Computed values

Y2Ni2Cu3 (C2/m), (100) surface, 13.2 Å film by LDA (remark: doubtful: it includes the strain energy of another functional's geometry) => surface energy σ 1.37 J m-2